First-principles data

At the r²SCAN level, LuCo3 (R-3m) shows a Lu 5d electron count per atom (filled states) of 2.4, an occupied Lu 5d band center relative to the Fermi level of -2.77 eV, a Lu 4f electron count per atom (filled states) of 14, an occupied Lu 4f band center relative to the Fermi level of -4.51 eV, a Co 3d electron count per atom (filled states) of 7.8 and an occupied Co 3d band center relative to the Fermi level of -2.68 eV. At the r²SCAN level, LaYMg2 (P4/mmm) shows a net magnetization of 0.01 Bohr magnetons per atom.